compound  system  method  remark  work function Φ of the uncoated substrate [eV]
bare Cu(111)  ordered monolayer of the thiol C2H6S (R-SH → RS* + ½ H2, R = ethyl), 3.64 molecules per nm², 1 per cell  r²SCAN+rVV10 on rev-vdW-DF2 geometries  not checked against measurements  4.95
(110) face of bare molybdenum  ordered monolayer of the alkyne C6H10 (R-C≡CH → RCC* + ½ H2, R = butyl), 4.09 molecules per square nanometre, with 2 in the computational cell  optB88-vdW on rev-vdW-DF2 geometries  not checked against measurements; noisy by about 0.05 eV  4.85